Computed values

orthorhombic ZrTi<sub>3</sub>Ru<sub>4</sub> (Pmmm) | r2SCAN | colour parameter L*: 81 | CIELAB a*: 0.00 | b*: -1 | colour coordinate C* (CIELAB): 1
monoclinic PdPt<sub>8</sub>Cu<sub>2</sub> (C2/m) | r2SCAN | colour parameter L*: 89 | CIELAB a*: 0.00 | b*: 3 | colour coordinate C* (CIELAB): 4
Ca4Rh7Bi6 (Im-3m) | r2SCAN | colour parameter L*: 79 | CIELAB a*: 0.00 | b*: 5 | colour coordinate C* (CIELAB): 5
tetragonal HfPd<sub>4</sub>In<sub>3</sub> (I4/mmm) | r2SCAN | colour parameter L*: 78 | CIELAB a*: -2 | b*: 8 | colour coordinate C* (CIELAB): 8
tetragonal Sr<sub>2</sub>MgCu<sub>4</sub>Zn<sub>3</sub> (P-4m2) | r2SCAN | colour parameter L*: 91 | CIELAB a*: -2 | b*: 7 | colour coordinate C* (CIELAB): 7
cubic YMgAgZn (F-43m) | r2SCAN | colour parameter L*: 68 | CIELAB a*: 18 | b*: -5 | colour coordinate C* (CIELAB): 19
tetragonal Ca<sub>2</sub>MgRh<sub>4</sub>P<sub>3</sub> (P-4m2) | r2SCAN | colour parameter L*: 79 | CIELAB a*: -3 | b*: 5 | colour coordinate C* (CIELAB): 6
tetragonal Sr<sub>2</sub>Cu<sub>3</sub>Zn<sub>5</sub> (P-4m2) | r2SCAN | colour parameter L*: 89 | CIELAB a*: -1 | b*: 10 | colour coordinate C* (CIELAB): 10
hexagonal Zr<sub>6</sub>NbBi<sub>2</sub> (P-62m) | r2SCAN | colour parameter L*: 78 | CIELAB a*: 1 | b*: 5 | colour coordinate C* (CIELAB): 5
ScNbCo (C2/m) | r2SCAN | colour parameter L*: 79 | CIELAB a*: 1 | b*: -1 | colour coordinate C* (CIELAB): 1
monoclinic Ba<sub>2</sub>AuSn<sub>2</sub> (C2/m) | r2SCAN | colour parameter L*: 73 | CIELAB a*: -3 | b*: 4 | colour coordinate C* (CIELAB): 5
NiIrGe2 (Pmc21) | r2SCAN | colour parameter L*: 76 | CIELAB a*: 2 | b*: 2 | colour coordinate C* (CIELAB): 2
ScVCo (Imma) | r2SCAN | colour parameter L*: 81 | CIELAB a*: 1 | b*: 3 | colour coordinate C* (CIELAB): 4
orthorhombic Ru<sub>2</sub>ZnP (Cmcm) | r2SCAN | colour parameter L*: 73 | CIELAB a*: 2 | b*: 2 | colour coordinate C* (CIELAB): 2
La8RuZn2 (C2/m) | r2SCAN | colour parameter L*: 84 | CIELAB a*: 0.00 | b*: 3 | colour coordinate C* (CIELAB): 3
tetragonal LaIrIn<sub>4</sub>Ga (P4/mmm) | r2SCAN | colour parameter L*: 82 | CIELAB a*: 0.00 | b*: 5 | colour coordinate C* (CIELAB): 5
hexagonal Ac<sub>2</sub>Zn<sub>6</sub>Si<sub>3</sub> (P-62m) | r2SCAN | colour parameter L*: 81 | CIELAB a*: -1 | b*: -2 | colour coordinate C* (CIELAB): 2
tetragonal Mg<sub>2</sub>Ir<sub>5</sub>GaB<sub>2</sub> (P4/mbm) | r2SCAN | colour parameter L*: 72 | CIELAB a*: 2 | b*: -1 | colour coordinate C* (CIELAB): 2
orthorhombic CdBi<sub>2</sub> (Pnnm) | r2SCAN+rVV10 | colour parameter L*: 85 | CIELAB a*: -1 | b*: 6 | colour coordinate C* (CIELAB): 6
MgIrIn (Pmmm) | r2SCAN | colour parameter L*: 67 | CIELAB a*: 1 | b*: 11 | colour coordinate C* (CIELAB): 11
Ba2PdGa3Al4 (P-4m2) | r2SCAN | colour parameter L*: 81 | CIELAB a*: -1 | b*: 1 | colour coordinate C* (CIELAB): 1
Y2Mg3Pd2 (C2/m) | r2SCAN | colour parameter L*: 82 | CIELAB a*: 2 | b*: 7 | colour coordinate C* (CIELAB): 8
monoclinic NiPdB (P2<sub>1</sub>/m) | r2SCAN | colour parameter L*: 78 | CIELAB a*: 2 | b*: -2 | colour coordinate C* (CIELAB): 3
tetragonal Y<sub>2</sub>Pt<sub>5</sub>Ga (I4mm) | r2SCAN | colour parameter L*: 82 | CIELAB a*: -2 | b*: 2 | colour coordinate C* (CIELAB): 3
cubic Sc<sub>2</sub>MgHg (Fm-3m) | r2SCAN | colour parameter L*: 73 | CIELAB a*: 2 | b*: -1 | colour coordinate C* (CIELAB): 2
orthorhombic Nb<sub>3</sub>RuB<sub>7</sub> (Cmcm) | r2SCAN | colour parameter L*: 83 | CIELAB a*: 0.00 | b*: 6 | colour coordinate C* (CIELAB): 6
orthorhombic Zr<sub>3</sub>Ir<sub>2</sub>CuZnAl<sub>2</sub> (Amm2) | r2SCAN | colour parameter L*: 80 | CIELAB a*: -2 | b*: 2 | colour coordinate C* (CIELAB): 3
Co2SiP (P21/c) | r2SCAN | colour parameter L*: 76 | CIELAB a*: 0.00 | b*: 7 | colour coordinate C* (CIELAB): 7
LaPd5In2 (Immm) | r2SCAN | colour parameter L*: 77 | CIELAB a*: -1 | b*: 2 | colour coordinate C* (CIELAB): 2
Y6Sb2AsTe3 (C2/m) | r2SCAN+rVV10 | colour parameter L*: 60 | CIELAB a*: -3 | b*: -7 | colour coordinate C* (CIELAB): 7
orthorhombic LaYPtAu (Amm2) | r2SCAN | colour parameter L*: 70 | CIELAB a*: 8 | b*: 2 | colour coordinate C* (CIELAB): 8
YTe2 (C2/m) | r2SCAN+rVV10 | colour parameter L*: 67 | CIELAB a*: 1 | b*: 0.00 | colour coordinate C* (CIELAB): 1